Calculated properties

C49 ZrSi2(001)/cubic Gd2O3(110) interface
functional: r2SCAN+rVV10
shortest distance across the interface: 1.78 angstrom
interface dipole (ID): 2.61 eV